compound	space group	functional	remark	result
LiYPdPb	No. 216	PBEsol	-	c44 60.84 GPa; Poisson's ratio (Voigt–Reuss–Hill average) 0.276; longitudinal sound velocity vl (polycrystalline) 4.006 km s⁻¹; polycrystalline shear wave velocity 2.229 km s⁻¹; Debye temperature (elastic) 276.5 K
Ca₂Pt₃Cu	No. 166	PET-OMAD-S (machine-learned potential)	-	c44 40.17 GPa; Poisson's ratio (Voigt–Reuss–Hill average) 0.303; longitudinal sound velocity vl (polycrystalline) 4.134 km s⁻¹; polycrystalline shear wave velocity 2.198 km s⁻¹; Debye temperature (elastic) 280.8 K
B₇N₄P₃	No. 119	PET-OMat-S (machine-learned potential)	-	c44 229.0 GPa; Poisson's ratio (Voigt–Reuss–Hill average) 0.164; hardness (Vickers, empirical estimate) 31.25 GPa; longitudinal sound velocity vl (polycrystalline) 12.57 km s⁻¹; polycrystalline shear wave velocity 7.969 km s⁻¹; Debye temperature (elastic) 1295 K
Mo₂PtNi	No. 139	PET-OMat-S (machine-learned potential)	-	c44 138.9 GPa; Poisson's ratio (Voigt–Reuss–Hill average) 0.319
AuPd₅As	No. 123	SevenNet-0 (machine-learned potential)	-	c44 36.48 GPa; Poisson's ratio (Voigt–Reuss–Hill average) 0.392; longitudinal sound velocity vl (polycrystalline) 3.986 km s⁻¹; polycrystalline shear wave velocity 1.679 km s⁻¹; Debye temperature (elastic) 221.9 K
MgAg₂SnS₄	No. 111	PET-OMAD-S (machine-learned potential)	-	c44 25.26 GPa; Poisson's ratio (Voigt–Reuss–Hill average) 0.357; longitudinal sound velocity vl (polycrystalline) 4.336 km s⁻¹; polycrystalline shear wave velocity 2.046 km s⁻¹; Debye temperature (elastic) 240.4 K
BaSrAuSb	No. 216	r²SCAN	-	c44 14.40 GPa; Poisson's ratio (Voigt–Reuss–Hill average) 0.279; longitudinal sound velocity vl (polycrystalline) 3.040 km s⁻¹; polycrystalline shear wave velocity 1.682 km s⁻¹; Debye temperature (elastic) 173.9 K
Ta₃V₂	No. 139	PET-OMat-S (machine-learned potential)	-	c44 20.51 GPa; Poisson's ratio (Voigt–Reuss–Hill average) 0.427; longitudinal sound velocity vl (polycrystalline) 4.012 km s⁻¹; polycrystalline shear wave velocity 1.431 km s⁻¹; Debye temperature (elastic) 190.5 K
PtAl₅	No. 164	EAM (force field)	doubtful: it relaxed to a cell whose proportions differ from the given one's by over 8%	c44 33.20 GPa; Poisson's ratio (Voigt–Reuss–Hill average) 0.328; longitudinal sound velocity vl (polycrystalline) 4.967 km s⁻¹; polycrystalline shear wave velocity 2.511 km s⁻¹; Debye temperature (elastic) 333.0 K
La2TeSeH2	P-6m2	PET-OMat-S (machine-learned potential)	-	c44 43.46 GPa; Poisson's ratio (Voigt–Reuss–Hill average) 0.232; longitudinal sound velocity vl (polycrystalline) 4.327 km s⁻¹; polycrystalline shear wave velocity 2.556 km s⁻¹; Debye temperature (elastic) 303.5 K
CsKLiBi	No. 160	PBEsol	-	c44 3.36 GPa; Poisson's ratio (Voigt–Reuss–Hill average) 0.235; longitudinal sound velocity vl (polycrystalline) 1.916 km s⁻¹; polycrystalline shear wave velocity 1.127 km s⁻¹; Debye temperature (elastic) 106.8 K
AgZnPO4	I-4	SevenNet-0 (machine-learned potential)	-	c44 20.62 GPa; Poisson's ratio (Voigt–Reuss–Hill average) 0.382; longitudinal sound velocity vl (polycrystalline) 4.630 km s⁻¹; polycrystalline shear wave velocity 2.023 km s⁻¹; Debye temperature (elastic) 276.9 K